Calculated properties

CuIn4AlSe8 (P-42m), Sb substituting for Se (next to 1 Cu and 2 In), 1 in 16 / DFT-PBEsol (remark: doubtful) / net μ$_{spin}$ per cell 0.333 Bohr magnetons / maximum site-projected spin moment 0.075 Bohr magnetons
La-Ir-Ru-Ni compound La$_2$IrRu$_2$Ni (C2/m) / vdW-DF-C09 (remark: doubtful: it includes the strain energy of another functional's geometry) / ΔE$_f$ -0.34 eV/atom
La2AuGa7 (P-4m2), neutral C interstitial, 30-atom cell / DFT-r2SCAN / N(E) within ~0.4 eV of E$_F$ 0.281 states/eV per atom
In2Al (C2/c), Ga substituting for Al, 1 in 8 / DFT-PBEsol / N(E) within ~0.4 eV of E$_F$ 0.407 states/eV per atom
ordered Hg$_{0.25}$Zn$_{0.75}$S (Pmn2$_1$), In at the Zn position (In$_{\mathrm{Zn}}$) (site 1 of 2), 1 in 12 / DFT-PBEsol / computed widest band gap in the vicinity of the Fermi level 1.078 eV / computed highest occupied to lowest unoccupied eigenvalue gap 0.000 eV
hafnium zirconium oxide Hf$_5$ZrO$_6$ (P$\bar{6}$) / MACE-MPA-0 (machine-learned potential) / incompressibility 168 GPa
Mo$_4$CoGaSe$_2$S$_6$ (R3m) / DFT-r2SCAN / computed electronic band gap 0.00 eV
BaSrTiRuO$_6$ (F$\bar{4}$3m) / DFT-PBEsol / longitudinal acoustic velocity (polycrystalline average) 7.133 km s⁻¹ / speed of sound (shear waves, polycrystal) 4.024 km s⁻¹ / Debye temperature derived from elastic moduli 579.3 K
rubidium cobalt hydride Rb$_3$CoH$_6$ (Fm$\bar{3}$m), (110) surface plane, 11.9 Å film / HISS+SOC / electron affinity χ 1.24 eV
rock-salt PbTe (Fm-3m), Gd substituting for Pb, 1 in 16 / DFT-r2SCAN (remark: doubtful) / net μ$_{spin}$ per cell 7 Bohr magnetons / maximum site-projected spin moment 6.757 Bohr magnetons
VTeSe$_4$ (C2/m), 2D sheet, 2 layers / HSE06+D3(BJ) (remark: doubtful) / electron affinity χ 5.48 eV
rock-salt TiN (Fm-3m) / optPBE-vdW / Hill-averaged Poisson ratio 0.227 / longitudinal acoustic velocity (polycrystalline average) 9.860 km s⁻¹ / speed of sound (shear waves, polycrystal) 5.858 km s⁻¹ / Debye temperature derived from elastic moduli 906.5 K; vs expt.: Poisson's ratio 0.222 (ceramic, hot isostatically pressed at 180 MPa, about 99.3% dense, vibrating discs), longitudinal speed of sound 9.4 km/s (Brillouin scattering), transverse speed of sound 5.72 km/s (Brillouin scattering), Debye temperature 636 K (B1, calorimetric, computed per mole of metal atoms, not per mole of all atoms, low-temperature specific heat)
titanium tantalum boride Ti$_2$TaB$_6$ (P$\bar{3}$1m), neutral Ta-on-Ti antisite defect (Ta$_{\mathrm{Ti}}$), 54-atom cell, from the pure elements / r2SCAN+SOC (remark: doubtful: it includes the strain energy of another functional's geometry) / formation enthalpy 1.30 eV
nickel boride Ni$_5$B$_3$ (Fmmm), Co at the Ni position (Co$_{\mathrm{Ni}}$) (15-fold site), 1 in 20 / DFT-HSE06 / N(E) within ~0.4 eV of E$_F$ 0.316 states/eV per atom
calcium silver antimonide CaAgSb (Pnma), (010) surface plane, 4.6 Å film / DFT-HSE06 / computed lowest direct band-gap energy E$_{dir}$ 1.003 eV
Ca3CoMnO6 (R-3c) / PBEsol+DMFT / largest long-lived d-shell local moment in the paramagnetic state 2.917 Bohr magnetons / largest instantaneous d-shell moment m$_{inst}$ 3.106 Bohr magnetons
Ti-Al compound TiAl$_2$ (Cmmm), vanadium at the Al position (site 1 of 3), 1 in 24 / DFT-r2SCAN / substitution energy 0.62 eV
Zn$_2$OS (I$\bar{4}$2d) / r2SCAN+rVV10 / ΔE$_f$ -1.28 eV/atom
Ba2In7Al (C222), Hg substituting for In (site 1 of 5), 1 in 21 / DFT-HSE06 (remark: doubtful: it includes the strain energy of another functional's geometry) / substitution energy -0.02 eV
ordered Sr$_{0.375}$Ca$_{0.625}$ (R$\bar{3}$m) / DFT-r2SCAN / computed electronic band gap 0.00 eV
Ta-W-Mo compound TaWMo$_5$ (I4mm) / DFT-r2SCAN / N(E) within ~0.4 eV of E$_F$ 0.451 states/eV per atom
InSbSe$_3$ (100) surface (Pnma), 10.1 Å film / HISS / E$_{vac}$ − E$_{VBM}$ 6.23 eV
Ca4Sn2S3O5 (Pm) / DFT-HSE06 / ΔE$_f$ -2.04 eV/atom
Y-Pt compound Y$_2$Pt (Pnma), (001) surface plane, 13.1 Å film / DFT-HSE06 / E$_{vac}$ − E$_F$ 2.72 eV